Computed values

At the DFT (r2SCAN) level, a Ga atom (neighbours O at 1.86, 1.87, 1.89, 1.92 and 2.13 Å; nearest metal Ga at 2.88 Å; 2.5 Å from the defect) at interstitial H (charge +1; as a hydroxyl; nearest metals Ga at 2.5 Å, In at 2.6 Å, In at 2.7 Å, In at 2.9 Å and Ga at 2.9 Å) in amorphous InGaZnO$_{4}$ (remark: not checked against measurements; a learned potential made the glass; includes a lasting rearrangement of the glass; without the cell's charged background, about 0.2 eV higher per unit of positive charge; with the core hole its sign may differ) shows an initial-state Ga 1s core-level binding energy shift relative to the Ga average in the defect-free film of 0.05 eV and an initial-state gallium 1s core-electron binding energy minus that of the same atom without the defect of 0.30 eV.